CsPbIBr2 (Cmc2_1) by PBEsol -> calculated electronic band gap 2.66 eV
Zr-Sc-Ru-In compound ZrSc5Ru8In2 (P2/m) by PBEsol -> E_f -0.42 eV per atom
MgFe6As4 (magnesium iron arsenide) (P-6m2) by AM05 -> net spin moment 0.28 μ_B/atom
Cu3AgZn2Si2Se8 (C2) by r2SCAN -> E_f -0.47 eV per atom